DFT results

Within SevenNet-0 (machine-learned potential), niobium oxide (Nb₂O₅) (space group Pbam) is found to have an energy per atom referenced to the I4/mmm structure of -57.04 meV atom⁻¹.